Computed values

Ge2NbO6 (space group Pc) was studied in DFT-r2SCAN, where its energy of formation equals -2.13 eV per atom. Within r²SCAN+rVV10, MoNi2ZnP3 (space group Pm) is found to have a volume of 13.4 Å³ per atom.